Relaxed structures from a DFT study of randomly placed F atoms on Ru sites in Ru (P63/mmc); 3.1 per 100 lattice sites

They can include metastable forms, forms that only their symmetry keeps from distorting, and reference structures, such as a clean host or a free molecule. Many lattices were held, and may come from another functional. Learned potentials proposed many of the starting structures, and made any amorphous part.

A periodic cell (6 F and 186 Ru atoms), relaxed in PBEsol with the lattice free:
192
Lattice="5.3776 -9.3144 -8.4757 10.7405 0.008 8.4576 -5.3792 -9.3013 8.4603" pbc="T T T"
Ru 5.414 -10.846 -5.317
Ru 6.723 -8.558 -5.302
Ru 4.048 -8.531 -5.286
Ru 2.681 -12.415 -3.202
Ru 5.341 -12.44 -3.2
Ru 3.988 -10.08 -3.196
Ru 9.452 -10.077 -3.205
Ru 2.68 -7.757 -3.189
Ru 5.322 -7.731 -3.2
Ru 8.125 -7.714 -3.205
Ru 4.031 -5.442 -3.177
F 6.711 -10.369 -2.509
F 6.734 -8.267 -1.772
F 0.82 -4.149 -1.271
Ru 2.697 -15.512 -1.083
Ru 1.339 -13.194 -1.075
Ru 4.026 -13.177 -1.071
Ru 6.719 -13.188 -1.1
Ru 2.694 -10.87 -1.073
Ru 5.323 -10.891 -1.059
Ru 8.122 -10.879 -1.064
Ru 10.758 -10.867 -1.078
Ru 1.345 -8.525 -1.085
Ru 3.973 -8.541 -1.077
Ru 9.449 -8.543 -1.069
Ru 12.078 -8.515 -1.075
Ru 2.719 -6.249 -1.055
Ru 5.362 -6.173 -1.054
Ru 4.059 -3.896 -1.07
Ru 8.101 -6.168 -1.047
Ru 2.682 -17.063 1.046
Ru 1.353 -14.738 1.047
Ru 4.033 -14.734 1.04
Ru 6.72 -14.736 1.034
Ru -0.001 -12.419 1.043
Ru 5.372 -12.41 1.04
Ru 8.061 -12.404 1.032
Ru 10.746 -12.408 1.044
Ru 1.363 -10.118 1.036
Ru 4.042 -10.081 1.027
Ru 6.72 -10.053 1.039
Ru 9.396 -10.084 1.018
Ru 12.087 -10.071 1.046
Ru 14.773 -10.071 1.049
Ru 2.718 -7.764 1.046
Ru 6.724 -5.454 1.046
Ru 1.371 -5.355 1.012
Ru 4.024 -5.429 1.036
Ru 5.361 -3.084 1.036
Ru 0.004 -17.058 1.055
Ru 2.675 -12.395 1.051
Ru 5.368 -7.771 1.055
Ru 8.052 -7.763 1.051
Ru 10.751 -7.744 1.056
Ru 13.438 -7.75 1.051
Ru 9.418 -5.425 1.06
Ru -0.004 -3.08 1.085
Ru 2.676 -3.11 1.079
Ru 1.355 -0.777 1.068
F 0.012 -7.749 1.719
Ru 9.4 -13.178 3.15
Ru 6.718 -8.528 3.131
Ru 2.679 -6.185 3.125
Ru 6.735 -3.968 3.129
Ru 3.996 -3.918 3.138
Ru 9.423 -3.88 3.138
Ru 4.021 -17.829 3.152
Ru -0.003 -15.506 3.167
Ru 2.705 -15.522 3.159
Ru 5.378 -15.498 3.154
Ru 8.053 -15.521 3.154
Ru -1.347 -13.182 3.169
Ru 1.342 -13.181 3.159
Ru 4.026 -13.178 3.152
Ru 6.718 -13.18 3.153
Ru 12.081 -13.183 3.161
Ru -0.004 -10.853 3.159
Ru 2.691 -10.851 3.157
Ru 5.382 -10.857 3.156
Ru 8.057 -10.852 3.156
Ru 13.422 -10.853 3.151
Ru 10.743 -10.847 3.152
Ru 1.374 -8.553 3.174
Ru -1.384 -8.545 3.183
Ru 4.035 -8.532 3.164
Ru 9.407 -8.538 3.157
Ru 12.083 -8.527 3.156
Ru 5.366 -6.207 3.155
Ru 8.054 -6.182 3.179
Ru 10.749 -6.201 3.17
Ru 13.423 -6.195 3.175
Ru 0.003 -6.146 3.169
Ru -1.356 -3.867 3.154
Ru 1.336 -3.857 3.167
Ru 2.691 -1.523 3.189
F 5.908 -1.903 3.433
F 7.531 -2.757 4.929
Ru 5.385 -17.074 5.263
Ru 8.068 -17.054 5.285
Ru 1.349 -14.735 5.28
Ru 4.022 -14.728 5.268
Ru 6.723 -14.721 5.272
Ru 9.4 -14.727 5.269
Ru 12.088 -14.731 5.268
Ru -2.707 -12.4 5.277
Ru 0.002 -12.404 5.269
Ru 2.683 -12.407 5.29
Ru 5.368 -12.402 5.272
Ru 8.059 -12.406 5.27
Ru 10.737 -12.402 5.277
Ru -1.343 -10.082 5.274
Ru 1.346 -10.075 5.269
Ru 4.032 -10.084 5.262
Ru 6.711 -10.079 5.273
Ru 9.4 -10.076 5.265
Ru 12.101 -10.083 5.276
Ru -2.69 -7.754 5.275
Ru -0.009 -7.751 5.293
Ru 2.681 -7.759 5.272
Ru 8.066 -7.759 5.277
Ru 5.379 -7.74 5.277
Ru 10.727 -7.749 5.29
Ru 6.706 -5.481 5.286
Ru -1.329 -5.398 5.273
Ru 1.333 -5.437 5.271
Ru 4.014 -5.411 5.281
Ru 9.417 -5.437 5.31
Ru 12.095 -5.424 5.261
Ru 2.741 -3.147 5.258
Ru 5.301 -3.13 5.322
Ru 10.76 -3.085 5.298
Ru 6.683 -0.67 5.329
Ru 9.296 -3.808 7.334
Ru 9.412 -17.836 7.405
Ru 5.376 -15.5 7.389
Ru 8.059 -15.492 7.39
Ru 10.743 -15.502 7.385
Ru 1.315 -13.17 7.399
Ru 4.018 -13.2 7.39
Ru 6.718 -13.174 7.397
Ru 9.4 -13.177 7.381
Ru -0.007 -10.852 7.408
Ru 5.366 -10.851 7.398
Ru 8.045 -10.862 7.381
Ru -2.677 -10.846 7.406
Ru 2.687 -10.848 7.39
Ru 10.734 -10.842 7.395
Ru -1.361 -8.553 7.411
Ru -4.026 -8.517 7.412
Ru 1.345 -8.531 7.398
Ru 4.031 -8.523 7.396
Ru 6.71 -8.54 7.377
Ru 9.421 -8.498 7.402
Ru -0.004 -6.196 7.409
Ru 2.676 -6.206 7.396
Ru 5.357 -6.203 7.397
Ru 8.047 -6.203 7.398
Ru 4.012 -3.868 7.402
Ru 6.746 -3.892 7.416
Ru 8.075 -1.529 7.439
Ru 10.724 -1.487 7.405
Ru 10.735 -6.3 7.454
Ru 6.714 -14.725 9.502
Ru 9.396 -14.73 9.515
Ru 2.673 -12.399 9.521
Ru 5.361 -12.404 9.503
Ru 8.065 -12.381 9.51
Ru -1.318 -10.098 9.52
Ru 1.334 -10.062 9.483
Ru 4.026 -10.072 9.511
Ru 6.709 -10.082 9.523
Ru 9.375 -10.105 9.486
Ru -0.012 -7.757 9.52
Ru 5.394 -7.75 9.514
Ru 2.689 -7.744 9.509
Ru 8.019 -7.747 9.497
Ru 4.017 -5.421 9.511
Ru 6.703 -5.408 9.5
Ru 9.386 -5.354 9.469
Ru 8.054 -3.096 9.506
Ru 6.716 -13.169 11.635
Ru 8.062 -10.851 11.626
Ru 2.752 -10.816 11.604
Ru 1.347 -8.472 11.611
Ru 4.026 -8.518 11.622
Ru 6.714 -8.521 11.623
Ru 5.371 -6.192 11.633
Ru 8.061 -6.19 11.603
Ru 5.332 -10.862 11.653
Ru 5.36 -7.751 13.738
Ru 6.718 -10.075 13.762
Ru 4.059 -10.028 13.757

A periodic cell (6 F and 186 Ru atoms), relaxed in PBEsol with the lattice free:
192
Lattice="-8.0586 9.2977 -4.2355 -2.6894 4.6472 12.709 10.7448 9.2962 -0.0034" pbc="T T T"
Ru -6.714 8.513 -3.172
Ru -5.367 10.827 -3.162
Ru -2.696 10.859 -3.189
Ru -4.015 13.142 -3.16
Ru -1.329 13.159 -3.167
Ru -0.009 15.484 -3.17
Ru 2.694 15.485 -3.161
Ru 1.349 17.8 -3.176
F 2.054 8.045 -1.326
Ru -4.024 5.413 -1.051
Ru -2.663 7.745 -1.058
Ru -6.714 10.067 -1.057
Ru -4.022 10.061 -1.052
Ru -1.351 10.072 -1.051
Ru 1.333 10.121 -1.063
Ru 4.046 10.107 -1.065
Ru 6.722 10.06 -1.072
Ru -5.361 12.388 -1.061
Ru -2.674 12.387 -1.053
Ru 0.02 12.359 -1.051
Ru 8.062 12.38 -1.051
Ru 1.341 14.715 -1.056
Ru 4.039 14.712 -1.057
Ru 2.695 17.03 -1.061
Ru -0.003 17.05 -1.091
Ru -1.336 5.41 -1.049
Ru 1.32 5.375 -1.048
Ru -5.381 7.734 -1.043
Ru -0.056 7.722 -1.031
Ru 2.697 12.388 -1.037
Ru 5.37 12.363 -1.046
Ru -1.334 14.722 -1.046
F 2.745 6.438 0.131
Ru -6.747 8.493 1.031
Ru -4.021 8.49 1.03
Ru 5.359 10.796 1.015
Ru 4.031 13.139 1.04
Ru 6.723 13.14 1.029
Ru 0.011 1.559 1.056
Ru 1.344 3.84 1.084
Ru -1.341 3.865 1.065
Ru -2.667 6.197 1.068
Ru -0.017 6.181 1.08
Ru 5.409 6.171 1.071
Ru -1.354 8.519 1.073
Ru 1.335 8.536 1.123
Ru 4.019 8.495 1.079
Ru 6.735 8.512 1.056
Ru -8.053 10.839 1.059
Ru -5.369 10.81 1.07
Ru -2.689 10.843 1.057
Ru 0.019 10.824 1.065
Ru 2.704 10.827 1.068
Ru 8.042 10.841 1.09
Ru -6.712 13.162 1.051
Ru -4.021 13.177 1.053
Ru -1.334 13.155 1.053
Ru 1.33 13.186 1.066
Ru -2.696 15.432 1.064
Ru -0.002 15.493 1.055
Ru 2.694 15.491 1.058
Ru 5.366 15.5 1.064
Ru 1.342 17.809 1.058
F 5.361 12.969 2.897
Ru 5.38 7.697 3.128
Ru -0.022 3.086 3.179
Ru -1.34 5.406 3.192
Ru 1.374 5.424 3.169
Ru 4.004 5.427 3.165
Ru -4.004 5.466 3.19
Ru -2.639 7.705 3.185
Ru -0.004 7.73 3.183
Ru 2.695 7.718 3.166
Ru -6.766 10.076 3.179
Ru -3.967 10.078 3.177
Ru -1.338 10.073 3.179
Ru 1.348 10.062 3.184
Ru 4.036 10.059 3.182
Ru 6.733 10.055 3.18
Ru 9.409 10.054 3.182
Ru -8.037 12.362 3.191
Ru -5.363 12.393 3.163
Ru -2.695 12.362 3.18
Ru 0.025 12.381 3.184
Ru 2.654 12.396 3.183
Ru 8.085 12.397 3.175
Ru -4.025 14.7 3.187
Ru -1.331 14.725 3.181
Ru 1.342 14.708 3.187
Ru 4.006 14.755 3.207
Ru -2.672 17.021 3.187
Ru 0.001 17.038 3.19
Ru 2.644 16.996 3.183
Ru 1.339 19.361 3.168
F -5.367 8.37 3.36
F 6.202 8.837 5.011
Ru -1.341 3.855 5.306
Ru -2.684 6.196 5.304
Ru 0.017 6.184 5.297
Ru 2.688 6.19 5.283
Ru -4.013 8.487 5.338
Ru -1.345 8.516 5.299
Ru 1.383 8.506 5.301
Ru 3.988 8.471 5.299
Ru -8.061 10.843 5.301
Ru -5.367 10.825 5.29
Ru -2.675 10.836 5.316
Ru 0.011 10.832 5.311
Ru 2.687 10.845 5.284
Ru 5.371 10.931 5.272
Ru 8.091 10.885 5.294
Ru 4.029 13.123 5.341
Ru -9.387 13.162 5.294
Ru -6.711 13.157 5.301
Ru -4.025 13.152 5.303
Ru -1.337 13.153 5.29
Ru 1.343 13.163 5.323
Ru 6.723 13.152 5.339
Ru -5.367 15.48 5.288
Ru -2.681 15.479 5.302
Ru 0.005 15.485 5.306
Ru 2.686 15.496 5.302
Ru 5.376 15.471 5.33
Ru -4.028 17.819 5.291
Ru -1.338 17.807 5.275
Ru 1.341 17.813 5.298
Ru 4.028 17.786 5.321
Ru -0.003 20.133 5.284
Ru -1.337 5.424 7.419
Ru 1.344 5.408 7.422
Ru -5.372 7.731 7.414
Ru -2.678 7.74 7.419
Ru 0.01 7.736 7.402
Ru 2.688 7.728 7.42
Ru 4.067 10.048 7.389
Ru -6.715 10.058 7.415
Ru -4.03 10.061 7.424
Ru -1.335 10.064 7.413
Ru 1.353 10.066 7.426
Ru 6.732 10.055 7.424
Ru -8.056 12.387 7.428
Ru -5.371 12.386 7.417
Ru -2.695 12.385 7.419
Ru 0.027 12.391 7.411
Ru 2.67 12.403 7.426
Ru 5.382 12.384 7.405
Ru 8.059 12.395 7.419
Ru -6.713 14.71 7.413
Ru -4.03 14.71 7.416
Ru -1.337 14.712 7.409
Ru 1.35 14.685 7.416
Ru 4.023 14.702 7.424
Ru 6.722 14.715 7.424
Ru -5.374 17.049 7.415
Ru -2.676 17.03 7.402
Ru 0.005 17.044 7.402
Ru 2.691 17.049 7.406
Ru -1.333 19.355 7.425
Ru 1.344 19.368 7.398
Ru 0.009 21.683 7.411
Ru -2.679 6.186 9.536
Ru 0.002 6.186 9.538
Ru -4.03 8.513 9.537
Ru -1.326 8.536 9.539
Ru 1.351 8.506 9.544
Ru -8.056 10.838 9.549
Ru -5.372 10.836 9.535
Ru -2.677 10.833 9.536
Ru 0.012 10.83 9.5
Ru 2.722 10.796 9.505
Ru 5.386 10.833 9.516
Ru -6.713 13.158 9.539
Ru -4.02 13.161 9.526
Ru -1.379 13.183 9.461
Ru 4.065 13.158 9.522
Ru 6.698 13.156 9.539
Ru -2.697 15.496 9.527
Ru -0.011 15.516 9.521
Ru 2.705 15.505 9.505
Ru 5.383 15.488 9.532
Ru -1.327 17.788 9.528
Ru 1.341 17.809 9.532
Ru 4.019 17.79 9.536
F 1.325 13.064 10.39
Ru 1.396 10.045 11.626
Ru 4.041 10.056 11.645
Ru 5.368 12.379 11.643
Ru -1.34 5.412 11.65
Ru 0.003 7.737 11.666
Ru -2.672 7.755 11.655
Ru 2.751 12.338 11.68
Ru 6.717 14.704 11.672

A periodic cell (6 F and 186 Ru atoms), relaxed in PBEsol with the lattice free:
192
Lattice="1.3392 -2.3291 12.6982 -12.0926 -6.9746 0.0066 6.72 -11.6236 -4.2313" pbc="T T T"
Ru -5.36 -17.047 -3.173
Ru -2.69 -17.048 -3.176
Ru -4.033 -14.72 -3.167
Ru -1.341 -14.719 -3.168
Ru 1.365 -14.729 -3.162
Ru -0.003 -12.388 -3.179
Ru 2.69 -12.405 -3.183
Ru 5.381 -12.404 -3.193
Ru 4.04 -10.087 -3.165
Ru -4.026 -17.821 -1.062
Ru -2.685 -15.496 -1.068
Ru -0.009 -15.491 -1.093
Ru -6.713 -13.169 -1.055
Ru -4.029 -13.164 -1.06
Ru 1.271 -13.202 -1.074
Ru -8.064 -10.842 -1.058
Ru 0.01 -10.847 -1.067
Ru 2.644 -10.797 -1.076
Ru 5.442 -10.79 -1.069
Ru -6.711 -8.519 -1.052
Ru -3.998 -8.504 -1.051
Ru 1.376 -8.546 -1.058
Ru 4.033 -8.508 -1.098
Ru -0.008 -6.186 -1.057
Ru 2.69 -6.199 -1.068
Ru 1.348 -3.876 -1.055
Ru -5.384 -15.511 -1.041
Ru -1.329 -13.166 -1.049
Ru -5.369 -10.849 -1.047
Ru -2.693 -10.831 -1.047
Ru -1.365 -8.509 -1.048
Ru -2.681 -6.216 -1.049
F 3.954 -12.573 -0.63
F 4.182 -10.671 0.725
F 1.361 -15.37 0.976
Ru -8.043 -7.747 1.048
Ru -5.422 -7.706 1.041
Ru 0.048 -7.744 1.036
Ru -1.334 -5.396 1.041
Ru -2.71 -17.053 1.085
Ru -5.304 -17.026 1.08
Ru -6.723 -14.717 1.077
Ru -4.014 -14.726 1.065
Ru -1.385 -14.711 1.072
Ru 2.541 -12.509 1.111
Ru 5.446 -12.456 1.089
Ru -8.057 -12.403 1.059
Ru -5.382 -12.41 1.058
Ru -2.695 -12.387 1.059
Ru -0.01 -12.4 1.069
Ru -9.4 -10.07 1.055
Ru -6.722 -10.072 1.071
Ru -4.028 -10.126 1.051
Ru -1.299 -10.144 1.063
Ru 1.311 -10.056 1.07
Ru 2.669 -7.75 1.057
Ru -10.734 -7.744 1.061
Ru -6.726 -5.414 1.056
Ru -4.039 -5.391 1.053
Ru 1.374 -5.439 1.053
Ru -2.685 -3.067 1.075
Ru -0.017 -3.118 1.063
F -2.58 -7.707 1.833
F -4.407 -8.725 2.593
Ru 0.059 -1.572 3.142
Ru -4.002 -17.831 3.179
Ru -1.347 -17.83 3.203
Ru -5.382 -15.485 3.169
Ru -2.693 -15.499 3.192
Ru -0.006 -15.475 3.216
Ru 2.692 -15.489 3.202
Ru -6.7 -13.152 3.184
Ru -4.029 -13.172 3.193
Ru -1.356 -13.169 3.183
Ru 1.334 -13.208 3.182
Ru 4.015 -13.171 3.153
Ru 6.747 -13.189 3.154
Ru -8.064 -10.85 3.185
Ru -5.385 -10.899 3.192
Ru -2.655 -10.881 3.191
Ru 0.004 -10.849 3.189
Ru 2.702 -10.827 3.178
Ru 5.396 -10.848 3.217
Ru -1.296 -8.56 3.19
Ru 4.026 -8.56 3.165
Ru -9.376 -8.514 3.176
Ru -6.755 -8.504 3.193
Ru 1.34 -8.524 3.172
Ru -8.062 -6.199 3.187
Ru 0.007 -6.18 3.157
Ru 2.701 -6.206 3.178
Ru -5.377 -6.106 3.184
Ru -2.68 -6.141 3.174
Ru -1.335 -3.885 3.171
Ru 1.347 -3.881 3.183
Ru -4.013 -3.836 3.158
F -4.532 -19.127 5.003
Ru -5.382 -16.998 5.3
Ru -2.656 -17.02 5.311
Ru 0.007 -17.045 5.299
Ru -6.709 -14.747 5.297
Ru -4.037 -14.726 5.304
Ru -1.351 -14.737 5.3
Ru 1.345 -14.726 5.287
Ru 4.023 -14.726 5.28
Ru -8.063 -12.394 5.297
Ru -5.371 -12.405 5.311
Ru -2.687 -12.401 5.305
Ru -0.004 -12.395 5.299
Ru 2.707 -12.403 5.282
Ru 5.329 -12.429 5.311
Ru -9.396 -10.085 5.3
Ru -6.707 -10.063 5.29
Ru -4.027 -10.051 5.302
Ru -1.339 -10.079 5.298
Ru 1.354 -10.087 5.283
Ru 4.026 -10.071 5.273
Ru -10.738 -7.754 5.301
Ru -5.351 -7.759 5.298
Ru 0.004 -7.752 5.276
Ru 2.692 -7.751 5.288
Ru -8.053 -7.72 5.304
Ru -2.721 -7.74 5.299
Ru -3.963 -5.466 5.293
Ru -6.766 -5.421 5.314
Ru -1.34 -5.43 5.281
Ru 1.362 -5.438 5.299
Ru -2.629 -3.099 5.325
Ru -0.029 -3.078 5.29
Ru -4.021 -17.829 7.443
Ru -1.35 -17.825 7.406
Ru -5.377 -15.488 7.419
Ru -2.689 -15.489 7.428
Ru 0 -15.499 7.429
Ru 2.689 -15.5 7.423
Ru -6.72 -13.173 7.414
Ru -4.027 -13.167 7.414
Ru -1.342 -13.174 7.418
Ru 1.348 -13.171 7.41
Ru 4.022 -13.177 7.405
Ru 6.736 -13.184 7.443
Ru 5.389 -10.862 7.404
Ru -8.052 -10.847 7.409
Ru -5.365 -10.843 7.409
Ru -2.686 -10.844 7.409
Ru 0.005 -10.844 7.406
Ru 2.693 -10.849 7.421
Ru -9.392 -8.531 7.38
Ru -6.708 -8.521 7.411
Ru -4.035 -8.516 7.411
Ru -1.344 -8.522 7.402
Ru 1.345 -8.527 7.407
Ru 4.029 -8.522 7.409
Ru -5.374 -6.185 7.395
Ru -2.67 -6.212 7.41
Ru 0.012 -6.204 7.402
Ru 2.692 -6.204 7.408
Ru -1.34 -3.881 7.419
Ru 1.346 -3.871 7.41
Ru -5.375 -17.049 9.527
Ru -6.721 -14.723 9.535
Ru -4.036 -14.719 9.531
Ru -1.345 -14.719 9.542
Ru -8.075 -12.378 9.527
Ru -5.375 -12.397 9.534
Ru -2.693 -12.388 9.534
Ru -0.002 -12.388 9.535
Ru 2.681 -12.401 9.543
Ru -9.405 -10.078 9.531
Ru -6.716 -10.077 9.52
Ru -4.028 -10.074 9.534
Ru -1.343 -10.068 9.534
Ru 1.341 -10.077 9.535
Ru 4.036 -10.074 9.504
Ru -8.066 -7.756 9.531
Ru -2.686 -7.754 9.529
Ru -0.011 -7.756 9.526
Ru 2.686 -7.755 9.53
Ru -5.397 -7.747 9.533
Ru -4.026 -5.431 9.529
Ru -1.338 -5.41 9.527
Ru 1.347 -5.433 9.535
Ru -0.015 -3.154 9.525
Ru -8.057 -10.847 11.642
Ru -9.43 -8.512 11.649
Ru -6.718 -8.526 11.642
Ru -5.373 -6.197 11.637
Ru -2.679 -6.189 11.643
Ru -0.004 -6.192 11.637
Ru 1.346 -3.871 11.636
Ru -4.032 -8.518 11.654
Ru -1.35 -3.87 11.675
